Calculated properties

In experiments on Si0.8C0.2 (alloy, amorphous), the band gap is 2.0 eV (film, plasma-deposited from SiH4 and C2H4). With r²SCAN, we obtain for Si4C(101) surface (space group No. 141) (film thickness 10.4 Å) a calculated electronic band gap of 0.00 eV. Calculations on a neutral phosphorus monovacancy (site 1 of 3) in AlGa5N3P3 (space group No. 8) (vs. pure elements, 36 atoms/cell) with r2SCAN+rVV10 yield an E_form of 2.78 eV. Calculations on glaserite-type Mo2NaCs3O8 with HSE06 yield a calculated width of the largest electronic gap close to E_F of 6.029 eV and a calculated energy separation between the highest filled and lowest empty states of 6.029 eV. With r²SCAN, we obtain for MnMoNbTa(110) surface (space group No. 216) (film thickness 4.4 Å) (remark: doubtful) a D(E) averaged from about 0.2 eV below to about 0.2 eV above E_F of 1.177 states/eV per atom. Calculations on Al4Cu5 (space group No. 139) with r²SCAN yield an a of 7.865 Å, a c-axis length of 3.746 Å, a density of 6.101 g/cm3, a mean NN distance of 2.540 Å and an average nearest-neighbor distance around Cu (CN = 12) of 2.610 Å. With BLYP, we obtain for the (100) surface of LaNiAs2 (space group P4/nmm) (4.0 Å film) a work function Φ of 3.73 eV. Calculations on Cr2V5Ta (space group No. 139) with RPA@r2SCAN (remark: doubtful: it includes the strain energy of another functional's geometry) yield a mixing energy relative to V3Cr and Ta3Cr in the P4/mmm structure of 10.64 meV per atom. Calculations on a neutral tin monovacancy (site 3 of 3) in Sn3PdLa4 (space group No. 25) (vs. pure elements, 32 atoms/cell) with PET-OMAD-S (machine-learned potential) yield an E_form of 2.04 eV. Calculations on Mg3BN3(110) surface (space group No. 123) (film thickness 8.7 Å) with SCAN+rVV10 yield a calculated direct gap E_g,dir of 1.290 eV. With optB88-vdW, we obtain for TiZr3N4(100) surface (space group No. 139) (film thickness 6.7 Å) (remark: doubtful) a D(E) averaged from about 0.2 eV below to about 0.2 eV above E_F of 0.393 states/eV per atom. With LDA, we obtain for niobium-site hafnium in 2H-NbSe2 (1 of 8 replaced) (remark: doubtful: it includes the strain energy of another functional's geometry) an energy of substitution of -0.42 eV. With HSE06, we obtain for neutral antisite arsenic on the aluminum sublattice (site 2 of 7) in Al7P4As3 (space group No. 8) (vs. pure elements, 42 atoms/cell) an E_form of 3.04 eV. With r²SCAN, we obtain for a neutral scandium monovacancy (next to 2 Co and 6 Ru) in CoRu5Sc6 (space group No. 71) (periodic cell with 24 atoms) a D(E) averaged from about 0.4 eV below to about 0.4 eV above E_F of 0.900 states/eV per atom. Calculations on Ga3Al2N3As2 (space group No. 5) with PET-MAD-S 1.6 (machine-learned potential) yield a polycrystalline longitudinal sound velocity of 6.554 km/s, a transverse sound velocity v_t of the polycrystalline aggregate of 3.773 km/s and a Debye temperature from elastic constants of 507.2 K. When TaSi2 (P6222) is measured, the band gap is 0 eV (a metal, no gap). Calculations on TaSi2 (space group No. 139) with HSE06 yield a calculated electronic band gap of 0.00 eV. Calculations on Pb5S4Se(100) surface (space group No. 87) (film thickness 9.4 Å) with PET-MAD-S 1.6 (machine-learned potential) yield a γ_surf of 0.30 J/m2. Calculations on Ga2In3P5(100) surface (space group No. 119) (film thickness 4.0 Å) with HSE06 yield a calculated electronic band gap of 2.23 eV. With r²SCAN, we obtain for titanium-site hafnium (next to 6 Ga and 6 Ti) in GaTi2 (space group No. 63) (dopant: Hf, 4.17%) an a of 3.044 Å, a lattice constant b of 14.00 Å, a c-axis length of 4.571 Å, an average distance from the impurity site to the 12 nearest atoms of 2.916 Å and a change in average atomic volume of 0.865 %. Measurements on SnS2 (P-3m1) find a band gap of 2.1 eV (n-type). With LAK, we obtain for tin-site antimony in SnS2 (space group No. 122) (1 of 10 replaced) a calculated width of the largest electronic gap close to E_F of 1.300 eV and a calculated energy separation between the highest filled and lowest empty states of 0.619 eV. Calculations on a sheet of In2SiS3 (space group No. 2) (1L) with MS0 yield an ionization potential of 5.22 eV. With r2SCAN+D3(BJ), we obtain for FeIn7Se8 (space group No. 156) (near configuration) a M_tot per cell of 8 μ_B and a highest spin magnetic moment among all atomic sites of 3.494 μ_B. Calculations on the (11-20) surface of Co2PtTe6 (space group P-31m) (6.7 Å film) with r²SCAN yield a γ_surf of 0.69 J/m2. Calculations on neutral antisite hafnium on the copper sublattice in ZnCuHfMg (space group No. 216) (periodic cell with 32 atoms) with PBEsol yield a D(E) averaged from about 0.4 eV below to about 0.4 eV above E_F of 0.447 states/eV per atom. Calculations on SnPbMgS3 (space group No. 156) with r2SCANh yield a calculated width of the largest electronic gap close to E_F of 0.718 eV and a calculated energy separation between the highest filled and lowest empty states of 0.718 eV. Calculations on selenium-site bromine in Ge6SSeTe4 (space group No. 1) (1 of 4 replaced) with PBEsol yield an a of 4.086 Å, a lattice constant b of 7.020 Å, a c-axis length of 11.06 Å, an average distance from the impurity site to the 6 nearest atoms of 3.015 Å and a change in average atomic volume of 0.573 %. Calculations on sulfur-site phosphorus (next to 3 In and 1 Mg) in In4MnMgS8 (space group No. 160) (1 of 16 replaced) with HSE06 (remark: not the ground state; doubtful: it includes the strain energy of another functional's geometry) yield an energy of substitution of 2.88 eV. With HSE06, we obtain for a neutral Ni vacancy in CoFeNiO4 (space group Imma) (28-atom cell) (remark: doubtful) a calculated width of the largest electronic gap close to E_F of 0.700 eV, a calculated energy separation between the highest filled and lowest empty states of 0.700 eV, a M_tot per cell of 18 μ_B and a highest spin magnetic moment among all atomic sites of 4.088 μ_B. With r²SCAN, we obtain for a neutral Fr vacancy in FrAsSe3 (space group P21) (30-atom cell, from the pure elements) an E_form of 3.80 eV. With PBEsol, we obtain for the (101) surface of LaZnPO (space group P4/nmm) (3.6 Å film) a γ_surf of 0.77 J/m2. With PBEsol, we obtain for Cu4WMoHf10 (space group No. 65) a density of 13.46 g/cm3, an a of 6.257 Å, a lattice constant b of 13.41 Å, a c-axis length of 6.818 Å and an average nearest-neighbor distance around Mo (CN = 14) of 3.073 Å. With r²SCAN, we obtain for a neutral S vacancy (3-fold site) in Bi2OS2 (space group Cmc21) (30-atom cell, from the pure elements) an E_form of 1.98 eV. Calculations on the (010) surface of Cd4HgSeTe4 (space group Cm) (9.1 Å film) with LDA (remark: doubtful: it includes the strain energy of another functional's geometry) yield a γ_surf of 0.31 J/m2.